Within LAK on r²SCAN geometries, an O atom (bonded to 1 Ga and 3 Zn at 1.90 to 2.18 Å) in amorphous gallium zinc oxide with an atomic Ga:Zn ratio of 1:5 (defect-free, melt-quenched sample 7) (remark: such values missed their lab check; a learned potential made the glass) is found to have a C_Q (e²qQ/h) of ¹⁷O of -3.97 MHz. A Pt(Sn) center in rutile SnO2 (charge +1, spin 1/2, about D2h symmetry, nucleus: Sn with 6 O at 2.06 to 2.08 Å, 3.2 Å from the atom with the most spin, mean of 2 alike) was studied in r²SCAN on HSE06 geometries (remark: the isotropic part lacks core polarization), where its isotropic ¹¹⁹Sn hyperfine coupling constant A_iso equals 39.3 MHz and its anisotropic part (A∥ − a)/2 of the ¹¹⁹Sn hyperfine interaction equals 0.28 MHz. A Ga(i) center in V2AlC [P63/mmc] was studied in r²SCAN, where its local magnetic moment on Ga equals 0 μB, its relaxation volume ΔV_rel equals 14.9 Å3, its closest Ga-Al contact equals 2.23 Å and its closest Ga-V contact equals 2.68 Å. Within optB88-vdW//rev-vdW-DF2, HCOOH* dissociation to COOH* + H* on PF3/Ir(111) with 2.9 PF3 species/nm² (1.03 nm² surface supercell) (remark: not checked against measurements) is found to have an energy of reaction with all species adsorbed separately of -0.68 eV. An O atom (bonded to 2 In and 1 Ga at 1.88 to 2.55 Å) in amorphous indium gallium oxide with an atomic In:Ga ratio of 2:1 (defect-free, melt-quenched sample 8) was studied in r²SCAN with semicore states (remark: such values missed their lab check; a learned potential made the glass), where its C_Q (e²qQ/h) of ¹⁷O equals -5.07 MHz. As on Ga's site next to Be on Ga's site in zinc-blende GaAs [F-43m] (in its lowest form at each charge) was studied in r²SCAN, where its lowest principal elastic dipole moment at charge 0 (positive sign: defect expands the lattice) equals -2.9 eV, its middle principal value of the elastic dipole tensor Pij at q = 0 (positive = expands the crystal) equals -2.7 eV and its elastic dipole tensor, max. principal value (q = 0, > 0 for expansion) equals -1.5 eV. Within HSE06, an undercoordinated Si atom with a dangling bond and bonds to one O and two Si near the dielectric-semiconductor interface in model 2 of the HfO2/SiO2/Si(001) stack (0.5 Å into the Si from interface 1, the upper (001) face of Si against SiO2, total charge -1, reaction: Si-H + H in a bond of the channel → bare Si + H2) (remark: one path at one site in one model; the bonds that change differ from those named; an end point may not be fully relaxed; this method missed its lab check) is found to have an energy of the transition state relative to the neutral dangling bond alone, H2 in the gas and an electron at the conduction edge of Si of 1.09 eV. One impact of a neutral 35 eV Ar atom on initially bare Cu(111), after adding 9.1 Cl per nm² (incident along the normal, aimed at a point 0.1 Å from the middle of the widest gap between the top atoms, on a line that passes 0.09 Å from Cu 0.5 Å below the top and 1.39 Å from Cu 2.5 Å below the top, slab at 0 K, depths below the host's highest atom, negative above it) was studied in r²SCAN molecular dynamics (remark: one trajectory, not a mean), where its change in potential energy ΔU at t = 1 fs equals -0.06 eV, its change in potential energy ΔU at t = 6 fs equals -0.03 eV, its change in potential energy ΔU at t = 11 fs equals 0.17 eV, its change in potential energy ΔU at t = 16 fs equals 1.18 eV, its change in potential energy ΔU at t = 21.4 fs equals 13.12 eV and its change in potential energy ΔU at t = 23.9 fs equals 22.89 eV.